Q: What does DFT (r2SCAN) give for LaCr2Si2C (space group P4/mmm) (-1% uniaxial strain along [001])?
A: The density of states within about 0.2 eV of the Fermi energy is 0.556 states/eV per atom, the E(ε) − E(0) is 1.179 meV atom⁻¹ and the uniaxial tensile stress (negative in compression) is -2.693 GPa.

Q: What does hybrid DFT (HSE06) give for calcium palladium nitride (CaPdN) (space group P4<sub>2</sub>/mmc) (cell parameters taken from CaNiN)?
A: The calculated band gap E<sub>g</sub> is 0.00 eV.

Q: What does DFT (PBEsol) give for Ni<sub>2</sub>CuAl intermetallic (space group I4/mmm)?
A: The θ<sub>D</sub> from the mean sound velocity is 480.4 K.

Task: estimate the DFT (r2SCAN) result for rubidium sodium lithium selenide (RbNaLi<sub>2</sub>Se<sub>2</sub>) (space group P4mm).
Answer: calculated band gap E<sub>g</sub> 2.53 eV

Task: estimate the PET-OMat-S (machine-learned potential) result for CuHg<sub>2</sub>GaTe<sub>3</sub>S (space group P1).
Answer: average volume per atom 29.6 Å^3/atom

Q: What does DD-r²SCANH+SOC give for Zn2TiSnO6 (space group R3)?
A: The calculated band gap E<sub>g</sub> is 5.22 eV.

Task: estimate the DFT (r2SCAN) result for K<sub>2</sub>PbGeBr<sub>6</sub> (space group R3) (external pressure of 1.5 GPa).
Answer: min. optical phonon freq. at Γ (imag. as negative) 31.51 1/cm

Task: estimate the PET-MAD-S 1.6 (machine-learned potential) result for Ni<sub>2</sub>AuCd intermetallic (space group P4/mmm) (uniaxially strained by +1% along [100]).
Answer: average volume per atom 14.2 Å^3/atom

Task: estimate the DFT (r2SCAN) result for Sr<sub>2</sub>CAs<sub>2</sub>ClBr (space group Cm) (uniaxially strained by -1% along [010]).
Answer: average volume per atom 29.6 Å^3/atom

Task: estimate the DFT (r2SCAN) result for manganese indium gallium carbide (Mn<sub>6</sub>InGaC<sub>2</sub>) (space group Fm-3m) (uniaxially strained by -2% along [001]).
Answer: net spin moment 1.95 μB/atom

Q: What does rVV10 give for SO2Cl2 (space group Fdd2)?
A: The average volume per atom is 20.9 Å^3/atom.

Task: estimate the DFT (PBEsol) result for Rb2AuLiSe2 (space group C2/m) (remark: without LO-TO splitting).
Answer: highest Γ-point phonon frequency 533 1/cm

Q: What does DFT (r2SCAN) give for MgAg<sub>2</sub>Cu intermetallic (space group I4/mmm) (biaxial ε<sub>∥</sub> = -2.4%, (110) plane)?
A: The strain along the (110) plane normal is 2.540 %.

Q: What does r²SCAN+D3(BJ)-ATM give for Cs<sub>3</sub>At<sub>2</sub>IBr<sub>3</sub>Cl<sub>3</sub> (space group Cm) (remark: doubtful: it includes the strain energy of another functional's geometry)?
A: The E<sub>f</sub> is -1.43 eV atom⁻¹.

Q: What does DFT-LDA give for ordered EuSe<sub>0.5</sub>Te<sub>0.5</sub> (space group Pmmn)?
A: The net spin moment is 3.47 μB/atom.

Q: What does HSEsol give for silver silicide (AgSi) (space group Immm) (remark: without LO-TO splitting)?
A: The highest Γ-point phonon frequency is 414 1/cm.

Q: What does r²SCAN+rVV10 give for Fr<sub>2</sub>Mn<sub>2</sub>BrCl<sub>5</sub> (space group Amm2) (uniaxially strained by +1.6% along [100]) (remark: not the ground state)?
A: The net spin moment is 1.00 μB/atom.

Q: What does rev-vdW-DF2 give for rubidium strontium cadmium sulfide (Rb<sub>2</sub>SrCd<sub>2</sub>S<sub>4</sub>) (space group C2/m) (remark: doubtful)?
A: The reciprocal of the direction-averaged inverse hole effective mass is 1.092 m_e.

Task: estimate the PBE0 result for ordered CdS0.25Se0.25Te0.5 (space group P-42m) (+2.25% shear strain between [001] and [100]).
Answer: calculated lowest direct band-gap energy E<sub>dir</sub> 1.831 eV

Q: What does DFT (PBEsol) give for Ta<sub>2</sub>Mo<sub>3</sub>Ni intermetallic (space group R-3m)?
A: The resistivity ρ at 300 K is 71.3 micro-ohm cm.

Q: What does DFT (PBEsol) give for NbAgAu (space group P63/mmc) (remark: without LO-TO splitting)?
A: The highest Γ-point phonon frequency is 206 1/cm.

Task: estimate the AFQMC result for ordered Hg<sub>0.5</sub>Zn<sub>0.5</sub>Te (space group R3m).
Answer: cohesion energy 2.032 eV atom⁻¹

Q: What does PBEsol+U give for Fr<sub>2</sub>MoOI<sub>5</sub> (space group I4mm) (remark: not the ground state)?
A: The largest atomic spin magnetic moment is 1.050 Bohr magnetons.

Task: estimate the PET-OMat-S (machine-learned potential) result for titanium tantalum aluminum carbide (TiTaAlC) (space group P6<sub>3</sub>mc).
Answer: average volume per atom 14.3 Å^3/atom

Q: What does DFT (r2SCAN) give for lanthanum palladium silicide (La<sub>2</sub>PdSi) (space group Amm2) (cell parameters taken from La<sub>2</sub>CuSi)?
A: The resistivity ρ at 300 K is 148.7 micro-ohm cm.

Task: estimate the r²SCAN+D3(BJ) result for HgNO<sub>2</sub> (space group P2<sub>1</sub>/c) (external pressure of 6 GPa).
Answer: lattice parameter a 3.267 Å, b-axis length 10.29 Å, c 6.362 Å, crystal density 7.899 g/cc, average distance from each atom to its closest neighbor 1.497 Å and minimum first-shell distance around O 1.222 Å

Q: What does SevenNet-l3i5+D3(BJ) (machine-learned potential) give for ZnMg<sub>3</sub>S<sub>3</sub>Se (space group R3m) (biaxial ε<sub>∥</sub> = +1%, (11-20) plane)?
A: The E(ε) − E(0) is 1.328 meV atom⁻¹ and the avg. in-plane stress (+ = tension) is 0.954 GPa.

Q: What does r²SCAN+rVV10 give for copper nickel oxide (CuNiO<sub>2</sub>) (space group C2/m) (biaxial ε<sub>∥</sub> = -0.5%, (001) plane) (remark: doubtful)?
A: The net spin moment is 0.25 μB/atom.

Task: estimate the LDA+U result for iron vanadium fluoride (FeVF<sub>6</sub>) (space group Fm-3m) (remark: not the ground state; doubtful: the cells may be in different spin or electronic states, so their differences needn't come from the stated change).
Answer: density of states within about 0.2 eV of the Fermi energy 1.465 states/eV per atom and DOS spin polarization near E<sub>F</sub> 34.06 %

Q: What does PET-OMat-S (machine-learned potential) give for Ru2AlGa (space group P4/mmm) (remark: without LO-TO splitting)?
A: The highest Γ-point phonon frequency is 316 1/cm.

Q: What does hybrid DFT (HSE06) give for tetragonal Ga2 Hf2 Mo1 V1 (space group P-4m2)?
A: The min. optical phonon freq. at Γ (imag. as negative) is 96.26 1/cm.

Task: estimate the hybrid DFT (HSE06) result for Ir4Ni (space group R-3m).
Answer: E<sub>f</sub> 0.05 eV atom⁻¹